Calculated properties

Formula, Symmetry, System, Method, Remark, Vacuum work function [eV], measured
Cu3Sn, "P63/mmc, hexagonal", "(0001) face, thickness t = 4.2 Å", DFT (r2SCAN), -, 4.4, -
SnCuO2, "P4mm, tetragonal", "2D form, 2 monolayers", DFT-LDA, doubtful, 5.6, -
BiSbTe3, -, "antimony-site tin in a sheet, site fraction 1/4", PBEsol+D3, -, 5.0, -
Ti2SiGe3, "C2, monoclinic", "(1 0 0) face, thickness t = 4.3 Å", PW91, -, 4.5, -
FeSb2, -, "(010)-oriented film, thickness ≈ 10 Å, As substituted for the outermost Sb", DFT (PBE), -, 4.8, -
gamma-TiAl, -, "(1 1 0) face, thickness t = 12.0 Å", DFT (PBE), -, 4.1, -
fluorite-type PtAl2, "Fm-3m, cubic", "(1 1 1) face, thickness t = 3.4 Å", DFT (PBEsol), -, 4.2, -
Pd3PtTe4, P-3m1, "(10-10) surface, 7.2 Å film", DFT (PBE), -, 4.6, -
AuAgAl, "R3m, rhombohedral", "(11-20) face, thickness t = 4.4 Å", r2SCAN+rVV10, -, 4.7, -
Ti2SiGe, "C2/m, monoclinic", "(1 0 0) face, thickness t = 4.3 Å", DFT (PBEsol), -, 3.7, -
Ta2NbSi6, C222, "(001) surface, 6.6 Å film", DFT (PBEsol), -, 4.3, -
ZrTi2NbN4, "R3m, rhombohedral", "(11-20) face, thickness t = 6.1 Å", DFT (PBE), -, 3.1, -
Au2AgSn, Cmcm, "(001) surface, 7.4 Å film", DFT-LDA, -, 5.0, -
Si3C, -, "(11-20) film, about 8 Å thick, with Ge for the outermost Si", DFT-LDA, -, 4.6, -
NbSiAs, "P4/nmm, tetragonal", "(1 0 0) face, thickness t = 5.2 Å", DFT (PBE), -, 4.4, -
rock-salt HfN, Fm-3m, "(001) surface, 9.0 Å film", DFT (PBE), -, 1.7, HfN (Fm-3m): work function = 3.7 eV